DFT results

We ran HSE06 on r²SCAN geometries on an In atom (neighbours O at 2.08, 2.11, 2.12, 2.18 and 2.21 Å; nearest metal Ga at 3.05 Å; 4.46 Å from the defect) at an O vacancy holding one H (charge 0; as H on metal; the missing O was bonded to 1 In, 1 Ga and 1 Zn; nearest metals Ga at 1.9 Å, Zn at 1.9 Å, In at 2.5 Å, Ga at 2.6 Å and In at 2.9 Å) in amorphous InGaZnO4 (a-InGaZnO4) (remark: a learned potential made the glass; it may ionize in a larger cell; this form is never the stable one in HSE06) and found that its s-like net spin within the atom's PAW radius is 0.003 electrons, its p-projected spin density integrated over the atomic PAW sphere is 0.002 electrons and its d-orbital spin population in the atom's PAW sphere is 0.001 electrons.